Simulation summary

We ran r²SCAN+rVV10 on the etch step (*O)3SiF + HCl(g) → (*O)2SiClF + *OH (HCl breaking the Si-O back bond) on α-cristobalite SiO2(101) with 4.9 single Si-OH groups per nm² (1.63 nm² cell) and found that its d_Si-Cl (new bond, product) is 2.06 Å and its d_O-H (new bond, product) is 0.96 Å.